Al (Fm$\bar{3}$m, no. 225), freestanding 0.55-nm-diameter nanowire oriented along the [100] direction, 6 atoms per unit cell by PBEsol on rescaled r2SCAN geometries (remark: partly reconstructed from the ideal cut) -> density of states at the Fermi level 0.354 states/(eV atom)
Rh (Fm$\bar{3}$m, no. 225), randomly located hydrogen interstitial defects (H_i), defect-to-lattice-site ratio 2.9:100 by LDA on PBEsol geometries -> density of states at the Fermi level 1.2 states/(eV atom)